With optB88-vdW//rev-vdW-DF2, we obtain for the reaction H2O* → OH* + H* on Ru(0001) precovered with 0.6 cymene per nm² (1.59 nm² cell, cymene: p-cymene) (remark: not checked against measurements) a ΔE of reaction with adsorbates at infinite separation of -0.46 eV.
Calculations on the C(i)–Sb(Si) complex in diamond cubic Si [Fd-3m, no. 227] (lowest-energy configuration for each charge state) with DD-r2SCAN yield a P_min (q = +1, E_F at VBM), lowest principal value of the elastic dipole tensor P_ij (P > 0 for expansion) of 3.7 eV, a second-largest principal value of the elastic dipole tensor P_ij at q = +1 with the Fermi level at the valence band edge (positive sign for expansion) of 11.6 eV and a largest principal value of the elastic dipole tensor in charge state +1 with the Fermi level at the VBM (positive for lattice expansion) of 22.9 eV.
With r2SCAN on r2SCAN+rVV10 geometries, we obtain for a C atom (bonded to 3 H and Al; one of 2 alike) of intact adsorbed AlMe2Cl on AlN(10-10) surface with every topmost Al capped by one OH and every topmost N by one H (adsorbate coverage of 1.08 per nm²) (remark: the surface is metastable, as it has a lower form) a Bader atomic charge q(C) in the electronic ground state of -0.68 e, a Bader atomic charge q(C) in the core-hole final state, hole charge counted of -1.35 e, an increase in the adsorbate's Bader electron population with the core hole (an overestimate of the charge transfer) of 0.07 and a difference between the highest and lowest initial-state C 1s shifts of like atoms of 0.10 eV.
With rev-vdW-DF2, we obtain for H transfer to the surface (SiH2I2* → SiHI2* + H*) on the Si-terminated (112) slab of tetragonal WSi2 with a preadsorbed O layer of 12.9 atoms nm⁻² (periodic surface cell of 1.24 square nanometres) (remark: this method missed its lab check on clean surfaces' barriers; the surface itself rearranges; may include a further rebuilding of the surface) an E_a of the reverse step, with the products adsorbed apart as the reference of 1.54 eV and a transition-state energy referenced to the vapour-phase reactant of 0.48 eV.
With r2SCAN molecular dynamics, we obtain for one impact of a neutral 50 eV Ar atom on non-crystalline SiO2 with F, in reconstructed form (incident at 30° from the normal, on a line that passes 1.22 Å from F at the top and 0.88 Å from O 3.1 Å below the top, slab at 0 K, depths below the host's highest atom, negative above it) (remark: one trajectory, not a mean; a learned potential made the glass) a slab KE at t = 27.7 fs of 7.58 eV, a slab KE at t = 32.4 fs of 5.57 eV, a slab KE at t = 49.6 fs of 8.79 eV, a slab KE at t = 53.8 fs of 13.85 eV, a slab KE at t = 90.7 fs of 14.31 eV and a slab KE at t = 127.4 fs of 17.97 eV.
With r2SCAN+rVV10, we obtain for the band of the O-H stretch of hydrogen-bonded OH bonded to two Al (the lower in wavenumber of 2 such; one mode per cell) at the reacting site before the step O-SiMe3* + AlMe3 → O-AlMe2* + SiMe4 (earlier: SiMe3(NMe2) binds at O-H and loses NMe2 as HNMe2) on α-Al2O3(0001) (hydroxylated, bridging OH: 15.3 nm⁻²) (slab model with a cell area of 1.4 nm²) (remark: not checked against measurements) an IR intensity per cell from the dynamic dipole normal to the surface of 0.1 km/mol.
Calculations on O-doped 2H-MoSe2 (P63/mmc, 6.25% of Se sites substituted, 2.0×10²¹ cm⁻³) (ordered uncharged dopants in a bulk layered crystal, r2SCAN+rVV10-optimized lattice of the undoped material, spin-orbit effects ignored) with LAK on r2SCAN+rVV10 geometries (remark: not checked against measurements) yield a valence-band shift ΔE_v relative to the undoped crystal, aligned at the host cores of 0.164 eV, a remaining spectral weight at the top of the valence band of 83 %, a VBM weight on O of 8.2 %, a CBM energy of the doped crystal relative to the pristine CBM, after alignment at the host cores of 0.102 eV, a band-unfolding weight of the CBM state of 85 % and an oxygen character of the conduction band edge of 1.1 %.
With HSE06, we obtain for an O vacancy with added N near the interface of orthorhombic HfO2(100) on amorphous SiO2 (0.7 Å into the orthorhombic HfO2 from interface 1) (remark: one site in one model) an integrated spin density in charge state +2 of 1 μ_B, a shortest bond length of the N atom, to O, charge state +2 of 1.342 Å, an intrinsic atomic orbital charge, N atom, q = +2 of -0.32 e and a largest local magnetic moment by Hirshfeld analysis, on N, charge state +2 of 0.55 μ_B.
With r²SCAN, we obtain for F(i) in fluorite CaF2 (total spin moment of 0 μB in the +1 charge state and 1 μB in the 0 charge state) (remark: the spin is unsure; may be a broken-symmetry spin state; one charge would lose its carrier to a band; this method missed its lab check) a trap level E_t − E_v (+1/0) of -0.15 eV and a donor ionization energy (+1/0) of 8.18 eV.
Calculations on the transition state of the gas-phase oxidative addition Pt(CH3)2(CO) + N2H4 → Pt(CH3)2(NH2)2(CO) (singlet path) with ωB97X-D3(BJ) (remark: spin-contaminated) yield a magnitude of the imaginary vibrational frequency of 742 cm-1, a Hirshfeld charge of the first reactant fragment of -0.01 e and an absolute value of the total spin population summed over the first reactant's atoms of 0.36.
With r2SCAN on r2SCAN+rVV10 geometries, we obtain for a Cl atom (in BCl2; bonded to B) of reacted BCl3 (split into BCl2 (on C and Si) and Cl (on Si)) on bare 4H-SiC(11-20) (coverage 0.93 per nm²) (remark: other products may be lower) a Bader atomic charge q(Cl) in the electronic ground state of -0.68 e.
Calculations on Ga–O bond cleavage in the Ga silicate cluster model [Ga(OH)3-OSi(OH)3]⁻ by HF2⁻ in aqueous solution (1 M etchant, 3 more waters treated explicitly, bond from the metal to the incoming group forms first) with ωB97M-V/C-PCM//B3LYP-D4 (remark: this method missed its lab check; continuum solvation is poor at so high a charge; includes the metal's uptake of water; the metal may hold too few waters; forms with a further bridge, which can be much lower, were left out) yield a ΔG of the product complex vs. separated reactants (25 °C) of -1.8 kJ mol⁻¹.
With rev-vdW-DF2, we obtain for Al(N(CH3)2)2 adsorbed on Al/Cu-terminated θ-CuAl2(101) a minimum bond length from adsorbed-species aluminum to surface copper of 2.45 Å, a shortest adsorbate-surface Al-Al bond length of 2.74 Å, a minimum bond length from adsorbed-species nitrogen to surface aluminum of 2.05 Å, a longest aluminum-nitrogen bond length in the adsorbate of 2.00 Å and a longest carbon-nitrogen bond length in the adsorbate of 1.49 Å.
Calculations on SiH3N(CH3)2 on TaSi2(10-12) with Si termination and an Cl precoverage of 7.9 per nm² (periodic surface cell of 1.53 square nanometres) with rev-vdW-DF2 (remark: the surface itself rearranges; the layer rearranges into a higher form than its reference, and a lower one may exist; an adsorbed state may be short-lived; it may split as it lands; the layer has a lower arrangement that the search missed; may include a further rebuilding of the surface) yield a longest silicon-hydrogen bond length in the adsorbate of 1.82 Å.
With HSE06 on r2SCAN geometries, we obtain for an In atom (neighbours O at 2.08, 2.10, 2.15, 2.15 and 2.18 Å; nearest metal Ga at 3.05 Å; 4.96 Å from the defect) at an O vacancy holding one H (charge 0; as H on metal; the missing O was bonded to 1 In, 1 Ga and 2 Zn; nearest metals Zn at 1.9 Å, Ga at 1.9 Å, Zn at 2.4 Å, In at 2.4 Å and Ga at 2.6 Å) in amorphous multicomponent oxide with In, Ga and Zn cations in a mole ratio of 3:2:1 (remark: not checked against measurements; a learned potential made the glass; this method's Ga and In couplings were 30 to 70% too small in two measured radicals; the isotropic part lacks core polarization; this form is never the stable one in HSE06) an A_iso(¹¹⁵In) of 21.1 MHz, a ¹¹⁵In hyperfine coupling tensor principal component (smallest in magnitude) of 19.3 MHz, an intermediate-magnitude principal value of the ¹¹⁵In hyperfine tensor of 19.8 MHz and a largest-magnitude eigenvalue of the In-115 hyperfine matrix of 24.3 MHz.
With PBEsol on HSE06 geometries, we obtain for the Zr(Hf)–W(Hf) complex in baddeleyite-type HfO2 (charge 0, spin 1, about C1 symmetry, nucleus: Hf with 7 O at 2.04 to 2.25 Å, 3.42 Å from the atom with the most spin) (remark: hardly checked against measurements for such a metal; the isotropic part lacks core polarization) a Hf-177 isotropic HFCC of 9.87 MHz and an axial part (A∥ − A_iso)/2 of the ¹⁷⁷Hf hyperfine tensor of 0.31 MHz.
With r²SCAN, we obtain for the 12 Ga atoms in amorphous multicomponent oxide with In, Ga and Zn cations in a mole ratio of 2:1:3 (defect-free, melt-quenched sample 5) (remark: not checked against measurements; a learned potential made the glass) a one-sigma scatter of initial-state 1s BE shifts among Ga atoms of 0.18 eV, a most negative Ga 1s core-level binding-energy shift from the average (initial-state approximation) of -0.33 eV and an initial-state E_B,max − ⟨E_B⟩ for the Ga 1s level of these atoms of 0.20 eV.
Calculations on an ordered monolayer of the thiol C7H8S (R-SH → RS* + ½ H2, R = benzyl) on clean aluminum (111) surface (Γ = 4.84 molecules nm⁻², 2/cell) with BEEF-vdW on rev-vdW-DF2 geometries (remark: this kind of calculation missed its lab check; such changes were mostly too negative; a thicker slab binds a little more weakly) yield a work function change upon coating of -0.70 eV.
With r2SCAN+rVV10 with PBEsol's Born charges and ε∞, we obtain for anatase TiO2 co-doped with 1 Al and 1 V on Ti sites per 16 formula units (lowest-energy configuration found, zero stress, SG Pm, ideal anatase axes a ≤ b, single-domain, 0 K, strain held fixed) (remark: this method missed its lab check; the cell is polar, so this may be a frozen ferroelectric's response) a minimum eigenvalue of the total (electronic + ionic) dielectric tensor of 29.0, a principal static dielectric constant ε_2 (ε_1 ≤ ε_2 ≤ ε_3) of 49.2 and a largest principal static dielectric constant of 88.5.
Calculations on S on P's site next to a vacancy of Ga in zinc-blende GaP [F-43m] (charge 0, spin 1, about C3v symmetry, nucleus: P with 4 Ga at 2.36 to 2.37 Å, 3.91 Å from the atom with the most spin, mean of 3 alike) with PBEsol on HSE06 geometries (remark: the isotropic part lacks core polarization; in a test radical the isotropic part was over 25% off the all-electron value) yield an isotropic hfcc a(³¹P) of 10.5 MHz and a ³¹P anisotropic hyperfine coupling constant b (A∥ = a + 2b) of 6.76 MHz.
With r2SCAN+rVV10 on r2SCAN geometries, we obtain for Mn_i in CDO (SiCOH), CH3/Si = 2/3 (total charge 0, sample mean over the set of cells) (remark: not checked against measurements; the glass is a bond-switching model) an energy barrier to migrate 10 Å from the most stable site of 2.17 eV.
Calculations on the Va(As)–C(As) complex in cubic GaAs (total spin moment of 1 μB in the +1 charge state and 0 μB in the 0 charge state) with HISS + one-dimensional multiphonon theory with HSE06 coupling (remark: one charge is never the lowest (negative U); one vibration describes it poorly; such values missed their lab check badly, and real capture can be far faster) yield a σ_p (direct multiphonon, 300 K, q = 0) of 1.9e-16 cm².
Calculations on the cleavage of the Si–Si bond in the Si cluster model Si(SiH3)(OH)2-SiH3 by aqueous F⁻ (without additional explicit water molecules, etchant 1 mol L⁻¹, associative route) with DLPNO-CCSD(T)/CBS//B3LYP-D4 plus ωB97M-V/SMD solvation (remark: this method missed its lab check; with so few waters the separated reactants lie too high, so the etchant seems too reactive) yield a ΔG(separated reactants → reactant complex) at 25 °C of -40.3 kJ mol⁻¹, a ΔG‡(TS1) vs. separated reactants (Si–F formation, 25 °C) of -20.8 kJ mol⁻¹, a G_rel of the 1st intermediate (adduct, T = 25 °C, referenced to separated reactants) of -52.6 kJ mol⁻¹, a G(TS2) − G(separated reactants) for the Si–Si bond-breaking step at 25 °C of -48.2 kJ mol⁻¹, a G(INT2) − G(separated reactants) at 25 °C (bond broken, new group on the center) of -57.6 kJ mol⁻¹ and a G(TS3, H transfer) − G(isolated reactants) at 25 °C of -52.2 kJ mol⁻¹.
Calculations on a free-standing (100) film of 8 cation layers cut from tetragonal (P42/nmc) Hf0.5Zr0.5O2 (indexed on a 3.6 × 3.6 × 5.2 Å cell, Hf and Zr in alternate planes, 1×2 cell, bare) with r2SCAN+rVV10 (remark: not checked against measurements; it may have no barrier to the lower form; only metastable) yield a mean Bader charge of the cations in cation layer 7 from the higher-vacuum-level face of 2.65 e and a mean Bader charge of the cations in cation layer 8 from the higher-vacuum-level face of 2.61 e.
Calculations on the reaction Co(CO)3(NO) → Co(CO)2(NO)* + CO (neutral ligand's displacement) on β-Si3N4(0001) with 6.0 NH2 and 6.0 NH per nm² (1.50 nm² cell) with transition-state theory on r2SCAN+rVV10 (remark: not checked against measurements; a higher saddle may lie on the way) yield a lg(r/s⁻¹) per free surface site, gas → TS, 1 Torr, 100 °C of -8.6, a lg(r/s⁻¹) per free surface site, gas → TS, 1 Torr, 200 °C of -6.6, a lg(r/s⁻¹) per free surface site, gas → TS, 1 Torr, 300 °C of -5.2, a lg(r/s⁻¹) per free surface site, gas → TS, 1 Torr, 400 °C of -4.2, a base-10 logarithm of the rate constant (s⁻¹) at 100 °C, with the adsorbed state as the initial state of -1.9 and a base-10 logarithm of the rate constant (s⁻¹) at 200 °C, with the adsorbed state as the initial state of 1.2.
Calculations on the aqueous cleavage of the Si-N bond of Si(NH2)3-NH2 (a cluster model of silicon nitride) by water (4 further explicit waters, in pure water, associative path) with r2SCAN-D4/SMD//B3LYP-D4 (remark: this method missed its lab check; the change with temperature is unreliable; ωB97M-V's Si-N barriers are far below those from measured etch rates) yield a decadic logarithm of the Eyring–Polanyi rate per bond in s⁻¹ at 80 °C in neat water of 2.2 and a decadic logarithm of the Eyring–Polanyi rate per bond in s⁻¹ at 160 °C in neat water of 2.5.
With r²SCAN, we obtain for the interstitially N-doped (011) twin boundary in MnP-type NiSi (areal solute density 1.51 atoms/nm²) (remark: not checked against measurements) a ΔE_seg, most stable site, referenced to the like site in bulk NiSi (negative for binding) of -0.48 eV.
With r2SCAN with HSE06 band edges, we obtain for Pt(In) in Al3InP4 [P-43m, no. 215] (ordered alloy) (remark: spin-orbit coupling matters here, and is left out; less sure for a partly filled d or f shell; the host's gap may be too narrow) a trap level E_t − E_v (+1/0) of 0.66 eV, a donor ionization energy (+1/0) of 1.75 eV, an acceptor ionization energy (0/-1) of 1.42 eV, a trap depth E_c − E_t (0/-1) of 0.99 eV, a trap level E_t − E_v (-1/-2) of 1.94 eV and a trap depth E_c − E_t (-1/-2) of 0.46 eV.
With r2SCAN-D4/SMD//B3LYP-D4, we obtain for Si–O scission in Si(OH)F2-OH by H2PO4⁻(aq) (plus 3 explicit H2O, etchant conc. 1 M, proceeding associatively) (remark: this method missed its lab check) a ΔG(separated reactants → reactant complex) at 25 °C of -19.4 kJ mol⁻¹, a ΔG‡(TS1) vs. separated reactants (Si–O formation, 25 °C) of 3.1 kJ mol⁻¹, a G_rel of the 1st intermediate (adduct, T = 25 °C, referenced to separated reactants) of -10.7 kJ mol⁻¹, a ΔG of TS2 vs. separated reactants (H transfer, 25 °C) of 10.3 kJ mol⁻¹, a relative Gibbs energy of the adduct INT2 (25 °C, separated reactants as zero) of 13.3 kJ mol⁻¹ and a relative Gibbs energy of TS3 (Si-O scission, 25 °C, separated reactants = 0) of 22.7 kJ mol⁻¹.
Calculations on an O atom (bonded to 2 In and 1 Zn; 3.63 Å from the defect) at an O vacancy holding one H (charge +1; as H on metal; the missing O was bonded to 4 In; nearest metals In at 2.0 Å, In at 2.4 Å, In at 2.5 Å, In at 2.7 Å and Zn at 3.1 Å) in amorphous indium zinc oxide with an atomic In:Zn ratio of 5:1 with r²SCAN (remark: such values missed their lab check; a learned potential made the glass) yield a C_Q (e²qQ/h) of ¹⁷O of 5.15 MHz and an electric-field-gradient (EFG) asymmetry η of 0.52.
Calculations on a Zn atom (bonded to 4 O; 3.32 Å from the defect) at interstitial H (charge -1; as H on metal; nearest metals In at 1.9 Å, In at 2.0 Å, Zn at 2.8 Å, In at 2.9 Å and Zn at 3.1 Å) in amorphous indium zinc oxide with an atomic In:Zn ratio of 1:2 with r²SCAN (remark: such values missed their lab check; a learned potential made the glass; usually not the lowest form at this charge) yield a zinc-67 quadrupolar coupling C_Q of -20.4 MHz and an electric-field-gradient (EFG) asymmetry η of 0.88.
With RPBE on r2SCAN+rVV10 geometries, we obtain for a short-circuited W(110)/HfO2(001)/W(110) capacitor with a polar Pca2_1 film (8 cation planes thick, bcc W strained to fit the film, abrupt single-domain model, polarization counted from cubic fluorite, with 1 O removed for each outermost cation at its top interface, polarized toward the top interface) (remark: the same calculation in HSE06 missed its lab check) an electron barrier height for polarization directed away from the interface of 1.51 eV, an electron Schottky barrier height with polarization pointing toward the interface of 0.66 eV, a hole SBH at the interface on the tail side of the polarization vector of 3.00 eV and a hole SBH at the interface on the head side of the polarization vector of 3.85 eV.